Computed values

Compound & System & Theory & Remark & Result \\
\hline
amorphous mixed oxide of indium, gallium and zinc in the atomic proportions 3:1:2 & Zn atom (bonded to 5 O; 3.76 Å from the defect) at an O vacancy holding one H (charge -1; as H on metal; the missing O was bonded to 2 In and 2 Zn; nearest metals In at 1.3 Å, In at 1.7 Å, In at 2.8 Å, Zn at 3.8 Å and Ga at 3.8 Å) & LAK on r2SCAN geometries & such values missed their lab check; a learned potential made the glass; metals trap two of the electrons, and in HSE06 such forms are almost never as stable as charge +1 & nuclear quadrupole coupling constant C_Q of ⁶⁷Zn 9.5 MHz \\
amorphous InGaZnO4 (cooled at 3 K/ps) & Zn atom (bonded to 4 O; to 5 O without the defect; 2.18 Å from the defect) at an O vacancy (charge +2; the missing O was bonded to 1 In, 1 Ga and 2 Zn; nearest metals Zn at 2.1 Å, Zn at 2.2 Å, Ga at 2.2 Å, In at 2.3 Å and Ga at 2.9 Å) & DFT-r2SCAN & such values missed their lab check; a learned potential made the glass & nuclear quadrupole coupling constant C_Q of ⁶⁷Zn -21.3 MHz; η (EFG) 0.63 \\
amorphous mixed oxide of indium, gallium and zinc in the atomic proportions 1:1:2 & Zn atom (bonded to 5 O; to 4 O without the defect; 2.47 Å from the defect) at interstitial H (charge +1; as a hydroxyl; nearest metals Zn at 2.2 Å, Zn at 2.4 Å, Zn at 2.5 Å, Ga at 2.5 Å and In at 2.7 Å) & LAK on r2SCAN geometries & such values missed their lab check; a learned potential made the glass; the sign means little, as η is near 1 & nuclear quadrupole coupling constant C_Q of ⁶⁷Zn 21.6 MHz \\
amorphous In-Ga-Zn oxide (In:Ga:Zn = 2:1:3) & Zn atom (bonded to 4 O; 2.31 Å from the defect) at interstitial H (charge -1; as H on metal; nearest metals Zn at 1.6 Å, Zn at 1.9 Å, Zn at 2.1 Å, Zn at 2.3 Å and Zn at 3.0 Å) & LAK on r2SCAN geometries & such values missed their lab check; a learned potential made the glass; usually not the lowest form at this charge & nuclear quadrupole coupling constant C_Q of ⁶⁷Zn -29.7 MHz \\
amorphous In-Zn-O with In:Zn = 1:5 & Zn atom (bonded to 4 O at 2.00 to 2.05 Å), pristine structure from quench run 1 & HSE06 on r2SCAN geometries & such values missed their lab check; a learned potential made the glass & nuclear quadrupole coupling constant C_Q of ⁶⁷Zn -15.6 MHz \\
amorphous Ga-Zn-O with Ga:Zn = 1:5 & Zn atom (bonded to 3 O; to 4 O without the defect; 1.73 Å from the defect) at an O vacancy (charge 0; the missing O was bonded to 4 Zn; nearest metals Zn at 1.6 Å, Zn at 1.7 Å, Zn at 1.7 Å, Zn at 1.9 Å and Zn at 3.7 Å) & HSE06 on r2SCAN geometries & such values missed their lab check; a learned potential made the glass & nuclear quadrupole coupling constant C_Q of ⁶⁷Zn 18.7 MHz \\
amorphous In-Zn oxide (In:Zn = 1:3) & Zn atom (bonded to 4 O at 1.96 to 2.03 Å), defect-free, quenched sample 1 & HSE06 on r2SCAN geometries & such values missed their lab check; a learned potential made the glass & nuclear quadrupole coupling constant C_Q of ⁶⁷Zn 37.6 MHz \\
amorphous mixed oxide of indium, gallium and zinc in the atomic proportions 5:1:3 & Zn atom (bonded to 5 O; 3.70 Å from the defect) at interstitial H (charge -1; as H on metal; nearest metals In at 1.8 Å, Zn at 1.9 Å, In at 2.7 Å, Zn at 2.8 Å and Zn at 3.6 Å) & LAK on r2SCAN geometries & such values missed their lab check; a learned potential made the glass; usually not the lowest form at this charge & nuclear quadrupole coupling constant C_Q of ⁶⁷Zn 19.8 MHz \\
amorphous Ga-Zn-O with Ga:Zn = 1:1 & Zn atom (bonded to 4 O at 1.97 to 2.03 Å), pristine structure from quench run 2 & DFT-r2SCAN & such values missed their lab check; a learned potential made the glass & nuclear quadrupole coupling constant C_Q of ⁶⁷Zn 10.7 MHz; η (EFG) 0.21 \\
amorphous mixed oxide of indium, gallium and zinc in the atomic proportions 10:1:1 & Zn atom (bonded to 4 O; 3.05 Å from the defect) at an O vacancy holding one H (charge +1; as H on metal; the missing O was bonded to 3 In; nearest metals In at 2.1 Å, In at 2.3 Å, In at 2.4 Å, In at 2.9 Å and Zn at 3.2 Å) & LAK on r2SCAN geometries & such values missed their lab check; a learned potential made the glass & nuclear quadrupole coupling constant C_Q of ⁶⁷Zn 18.5 MHz \\
amorphous mixed oxide of indium, gallium and zinc in the atomic proportions 4:1:1 & Zn atom (bonded to 3 O; 3.61 Å from the defect) at an O vacancy (charge +2; the missing O was bonded to 2 In and 2 Zn; nearest metals In at 2.0 Å, Zn at 2.4 Å, In at 2.7 Å, Zn at 2.8 Å and In at 3.4 Å) & LAK on r2SCAN geometries & such values missed their lab check; a learned potential made the glass; includes a lasting rearrangement of the glass & nuclear quadrupole coupling constant C_Q of ⁶⁷Zn 56.6 MHz \\
amorphous mixed oxide of indium, gallium and zinc in the atomic proportions 3:2:1 & Zn atom (bonded to 5 O; to 4 O without the defect; 4.00 Å from the defect) at an O vacancy holding one H (charge -1; as H on metal; the missing O was bonded to 2 In and 2 Ga; nearest metals In at 2.0 Å, In at 2.3 Å, Ga at 2.3 Å, Ga at 2.3 Å and In at 2.9 Å) & LAK on r2SCAN geometries & such values missed their lab check; a learned potential made the glass; it may ionize in a larger cell; metals trap two of the electrons, and in HSE06 such forms are almost never as stable as charge +1 & nuclear quadrupole coupling constant C_Q of ⁶⁷Zn 21.6 MHz \\